Computed values

| crystal | system | functional | shortest bond from adsorbate O to surface Ir [Å] |
|---|---|---|---|
| atomic O on the (111) facet of Ir precovered with 2.5 N,N′-dimethylacetamidinate ligands per square nanometre | 1.61 nm² cell, Me-amd: N,N'-dimethylacetamidinate | rev-vdW-DF2 | 2.07 |